{"compound": "gas-phase reaction InCl(OH)2 → In(OH)2 + Cl", "method": "PBE0-D3(BJ)", "d_reactant(In-Cl), leaving ligand [Å]": 2.323, "total Wiberg-Mayer bond order to the leaving ligand": 0.87, "relaxed force constant of the bond that breaks [N/m]": 205, "QTAIM charge of the leaving ligand in the reactant [e]": -0.59, "electronic dissociation energy to unrelaxed fragments [kJ mol⁻¹]": 372}